DFT results

Formula	Symmetry	Case	Method	Remark	Result
reaction Ru(dmbd)(CO)3* → Ru(dmbd)(CO)2* + CO* on Ru(0001) precovered with 7.5 O per nm²	-	1.59 nm² cell, dmbd: 2,3-dimethylbutadiene	optB88-vdW//rev-vdW-DF2	the same calculation in rev-vdW-DF2 missed its lab check on clean surfaces' barriers; an adsorbed state may be short-lived	forward barrier Ea,fwd, referenced to the adsorbed reactant 0.25 eV
interstitial H near the interface of amorphous Al2O3 on amorphous SiO2	-	2.5 Å into the amorphous Al2O3 from interface 2, bonded to 1 O at charge +1, bonded to 2 Al at charge -1	HSE06	one site in one model; a metastable level; its depth differs with its charge; this method missed its lab check	(+1/0) charge transition level above the VBM of amorphous Al2O3 5.19 eV; EC − Et (+1/0, a-Al2O3) 0.25 eV; (+1/0) charge transition level above the VBM of amorphous SiO2 5.67 eV; EC − Et (+1/0, a-SiO2) 1.80 eV
amorphous Ga2O3	-	O atom (bonded to 3 Ga at 1.81 to 1.97 Å), defect-free, quenched sample 3	LAK on r2SCAN geometries	such values missed their lab check; a learned potential made the glass	¹⁷O quadrupolar coupling constant C_Q 4.95 MHz
aqueous Si-Si bond oxidation reaction Si(SiH3)2(OH)-SiH3 + H2SO5 (cluster model of silicon)	-	3 further explicit waters, etchant at 1 mol/L, its parts already together, an alternative to the lowest path found, one-step oxidation	ωB97M-V/C-PCM//B3LYP-D4	this method missed its lab check	Gibbs free energy barrier at 25 °C (largest rise from the reactants or any preceding minimum) 121.7 kJ mol⁻¹
transition structure for Mo(SiH3O)(OH)Cl2 formation by gas-phase addition of SiH4 to MoO2Cl2	-	singlet path	ωB97X-D3(BJ)	-	breaking hydrogen–silicon bond distance 1.79 Å; Mayer bond order of the breaking H–Si bond 0.43; r_H–O (forming bond) 1.25 Å; Mayer bond order of the forming H-O bond 0.44; r_Si–O (forming bond) 1.98 Å; Mayer bond order of the forming Si-O bond 0.58
amorphous InGaZnO4	-	Ga atom (with a share of the trapped electrons; neighbours O at 1.88, 1.89 and 1.90 Å; nearest metal Ga at 2.60 Å; 1.56 Å from the defect) at an O vacancy (charge 0; the missing O was bonded to 2 Ga and 1 Zn; nearest metals Ga at 1.6 Å, Ga at 1.6 Å, Zn at 2.0 Å, Zn at 3.8 Å and In at 3.8 Å)	r2SCAN	a learned potential made the glass	sphere-projected s population difference for the same atom (defective minus defect-free) 0.06
hydroxylated monoclinic HfO2(001), with 7.6 bridging OH per nm²	-	surface Hf atom (bonded to 6 O, and to O of the adsorbate; 1.1 Å below the adsorbate-free surface's top heavy atom) beside the adsorbed product of the step O-Hf(NEtMe)3* + H2O → O-Hf(NEtMe)2(OH)* + HNEtMe (earlier: Hf(NEtMe)4 binds at O-H and loses NEtMe as HNEtMe), coverage 0.95 per nm²	PBEsol ΔSCF on r2SCAN+rVV10 geometries	its lab check passed, but had no case like this; its calibration, in a metal, may not carry over; the product may have lower forms; less sure for a transition metal in a compound	Hf 4f7/2 core-electron binding energy (CEBE) from the adsorbate-free substrate's vacuum level on a scale anchored to one measured line 20.91 eV
gaseous SnCl3(dmae)⁻	-	doublet, anion of: trichloro(2-dimethylaminoethoxo)tin	ωB97X-D3(BJ)	-	zero-point vibrational energy 4.038 eV
cubic silver	Fm-3m	F_i diffusion, under 1 bar each of HF and H2, as if the solution stayed dilute and no compound formed	PBEsol + harmonic transition-state theory on rescaled r2SCAN geometries and vibrations	not checked against measurements	log10 permeability in atoms/(m·s) at 100 °C -15.0; log10 permeability in atoms/(m·s) at 400 °C -0.3; log10 permeability in atoms/(m·s) at 800 °C 6.6
amorphous SiO2 with 4.1 OH per nm²	-	reaction O-H* + Ti(NMe2)4 → O-Ti(NMe2)3* + HNMe2 (Ti(NMe2)4 = tetrakis(dimethylamido)titanium) at a full inhibitor layer of acetic acid (bound by AcOH + OH* → C2H3O2* + H2O; 3.4 per nm²), 1.45 nm² cell	optB88-vdW//r2SCAN+rVV10	not checked against measurements; one patch of a glass that a learned potential made; the slab has a lower form	energy change of reaction from isolated reactants to adsorbed products -0.75 eV; reaction energy to the fully separated products, referenced to the separated reactants -0.61 eV
electron-attachment-induced dissociation of gaseous YF into F⁻ and a neutral yttrium atom	-	-	r2SCAN-D4//ωB97X-D3(BJ)	not checked against measurements; an atom's spin-orbit lowering may be too small	thermochemical threshold Eth(0 K) 3.34 eV
SiH3* → SiH2* + H* on the Sc/Si-terminated ScSi(010) surface (lattice constants c < a < b)	-	-	optB88-vdW//rev-vdW-DF2	not checked against measurements; the program warned about an electronic state	ΔE of reaction with adsorbates at infinite separation -0.10 eV
otherwise H-terminated Ge(001)-(2×1)	-	reaction Br* + H* → HBr(g) (recombinative desorption) at the two atoms of one dimer (Ge-Br and Ge-H), 2.56 nm² cell	r2SCAN+rVV10	the saddle may be that of another motion	transition-state interatomic distance of the Br–H bond made in the reaction 1.42 Å; d(Ge–H) at the TS (bond cleaved) 3.93 Å; d(Ge–Br) at the TS (bond cleaved) 2.98 Å; lower bound on the imaginary vibrational wavenumber of the transition state 107 cm⁻¹
the aqueous half-reaction [Ir(NH3)6]⁴⁺ + e⁻ ⇌ [Ir(NH3)6]³⁺	-	-	PBE0-D3(BJ)/SMD//B3LYP-D4 with 12 explicit outer waters	the method's mean absolute error on like measurements is 0.19 V	standard electrode potential vs SHE 2.47 V
gas-phase electron-impact dissociative ionization TeO2F2 + e⁻ → TeO2F⁺ (rearranged) + F + 2e⁻	-	-	ωB97M-V//ωB97X-D3(BJ)	not checked against measurements; unsure, as CCSD(T) disagrees	thermochemical threshold Eth(0 K) 13.24 eV
NH2⁻ + TiF fragmentation channel of gas-phase TiF(NH2)⁻	-	-	ωB97M-V//ωB97X-D3(BJ)	not checked against measurements	ΔE_diss(0 K) 4.03 eV
beta-silicon nitride	-	substitutional iron impurity at the silicon site (Fe_Si), charge -2, spin 2, about Cs symmetry, nucleus: Fe with 4 N at 1.95 to 1.97 Å, part of the defect and with the most spin	HSE06	-	atomic spin population (Voronoi partitioning) 3.577 electrons; s-projected spin magnetization within the atom's PAW sphere 0.020 electrons; Np↑ − Np↓ in the atom's PAW sphere 0.069 electrons; Nd↑ − Nd↓ in the atom's PAW sphere 3.406 electrons
(31-42) twin boundary in WC-type WC	-	-	r2SCAN	not checked against measurements	specific grain boundary energy 3.815 J m-2; V_exc per unit area 0.18 Å
Langmuir–Hinshelwood step Al(CH3)3* + MoF6* → Al(CH3)3F* + MoF5* on Mo(110)	-	-	harmonic transition-state theory on rev-vdW-DF2	this method missed its lab check on barriers; only an estimate, as no saddle converged	log10 of the site-normalized backward rate constant in s⁻¹ at unit coverages, 300 °C -1.3
CoSi2(111) without adsorbates, its outer trilayer consisting of one Co plane between two Si planes	-	S atom (bonded to H and C, and to Co of the surface) of intact adsorbed BuSH, coverage 0.91 per nm²	r2SCAN ΔSCF on r2SCAN+rVV10 geometries	its lab check passed, but had no case like this	S 2p3/2 XPS peak position on a Fermi-referenced binding-energy scale calibrated with one measured line 163.51 eV
rearranged form of amorphous Al2O3 with OH, after replacing 0.9 OH per nm² by F	-	reaction OH(surface) + HF(g) → F(surface) + H2O(g), 1.11 nm² cell	r2SCAN+rVV10	not checked against measurements; one patch of a glass that a learned potential made	mean reaction energy between zero coverage and this coverage -0.59 eV
gas-phase dissociation OiPr → Me2CO + H	-	parent molecule: isopropoxyl radical	r2SCAN-D4//ωB97X-D3(BJ)	not checked against measurements	bond strength (BDE, 0 K) 0.58 eV
dissociative (e,2e) reaction of gas-phase CoF4 leading to neutral CoF3 and the F⁺ ion	-	-	ωB97M-V//ωB97X-D3(BJ)	not checked against measurements	thermochemical threshold Eth(0 K) 18.94 eV
splitting of Al(C2H5)2I* into Al(C2H5)I* + C2H5* on the mixed aluminum/scandium-terminated Al3Sc(111) surface	-	-	rev-vdW-DF2	-	transition-state Al–C bond length for the bond being broken 2.70 Å; magnitude of the imaginary vibrational wavenumber at the saddle point, slab kept rigid 112 cm⁻¹; Q_ads^TS (Bader, net) -1.17 e; ZPE correction to the forward barrier -0.02 eV
clean W(110)	-	reaction HfCp(NMe2)3 → C11H22HfN3* + H* (by C-H scission; HfCp(NMe2)3 = (cyclopentadienyl)tris(dimethylamido)hafnium) at a full inhibitor layer of acetic acid (bound by AcOH → C2H3O2* + ½ H2; 7.4 per nm²), 1.48 nm² cell, gas at 10 Pa	transition-state theory on optB88-vdW//r2SCAN+rVV10	not checked against measurements; from a constrained structure, not a true saddle; the final products' energy is unknown; the inhibitors move aside, over an unknown barrier; with estimated vibrations	log10 of the net rate per site in s⁻¹ at 150 °C, ignoring competing reactions -49.4; log10 of the net rate per site in s⁻¹ at 250 °C, ignoring competing reactions -41.3; log10 of the net rate per site in s⁻¹ at 350 °C, ignoring competing reactions -35.8
α-TeO2	P41212	interstitial Cl	HSE06	-	dNN(Cl–O) at q = +1 1.68 Å; dNN(Cl–O) at q = -1 2.56 Å
the gas-phase oxidative addition Ir(MeCp) + SiH2Cl2 → IrH(SiHCl2)(MeCp)	-	-	collision theory for hard spheres 5 Å across	not checked against measurements; no saddle was found, and the real rate may be far lower; needs a change of spin, so may be far slower; may be far slower at low pressure	log10 of the upper-bound rate coefficient in cm³/(molecule·s) at the high-pressure limit (HPL) for the singlet route at 100 °C -9.6; log10 of the upper-bound rate coefficient in cm³/(molecule·s) at the high-pressure limit (HPL) for the singlet route at 200 °C -9.5; log10 of the upper-bound rate coefficient in cm³/(molecule·s) at the high-pressure limit (HPL) for the singlet route at 300 °C -9.5; log10 of the upper-bound rate coefficient in cm³/(molecule·s) at the high-pressure limit (HPL) for the singlet route at 400 °C -9.5
InMe3 adsorbed on bare α-MoO3(010)	-	coverage 0.77 per nm², reacted: split into InC2H6 (on O) and CH3 (on O), 1 In-C bond opened	r2SCAN+rVV10	not checked against measurements; electrons probably enter the slab's conduction band, so it's sensitive to the cell and method; other products may be lower	E_ads for reactive adsorption from the gas phase (negative if exothermic) -1.93 eV
scission of SiH2F* into SiH2* and F* on the (011) face of PtSi terminated by Si (axes b < a < c)	-	-	optB88-vdW//rev-vdW-DF2	not checked against measurements	ΔE of reaction with adsorbates at infinite separation -0.29 eV
free pair of neutral strontium and cadmium atoms	-	lowest electronic state found, head-on collision, by centre-of-mass energy	scalar-relativistic ωB97M-V	not checked against measurements	classical turning point at 1 eV 2.759 Å; classical turning point at 3 eV 2.357 Å; classical turning point at 10 eV 1.874 Å; classical turning point at 30 eV 1.512 Å; classical turning point at 100 eV 1.182 Å; classical turning point at 300 eV 0.926 Å
low-k organosilicate glass (SiCOH) with a 2:3 CH3:Si ratio (Si27C18O45H54 supercell)	-	one Ar atom	PBE0-D3(BJ) on r2SCAN+rVV10 geometries	not checked against measurements; the glass is a bond-switching model	median lowest-site insertion energy E_ins (5 cells, free-gas reference, negative = bound) -0.18 eV
gas-phase dissociative electron attachment e⁻ + GaH(NMe2) → GaH⁻ + NMe2	-	-	r2SCAN-D4//ωB97X-D3(BJ)	not checked against measurements	thermochemical threshold Eth(0 K) 1.39 eV